Task: estimate the MACE-MPA-0 (machine-learned potential) result for CoPd (P-6m2) (+1.5% uniaxial strain along [0001], other dimensions held).
Answer: lowest optical phonon frequency at Γ (imaginary shown as negative) 117.6 cm⁻¹

Task: estimate the PBE result for MgCdZnSe$_{3}$ (P3m1).
Answer: volume per atom 26.7 Å³ per atom

Q: What does PBE give for SrPd$_{2}$Ge$_{2}$ (I4/mmm)?
A: The density of states N(E) averaged over approximately E$_{F}$ ± 0.2 eV is 0.564 states/eV per atom.

Task: estimate the GLLB-SC result for InGa3Se4 (Cm) (+0.8% biaxial strain in the (100) plane).
Answer: hole effective mass m$_{h}$* harmonically averaged over directions 0.269 mₑ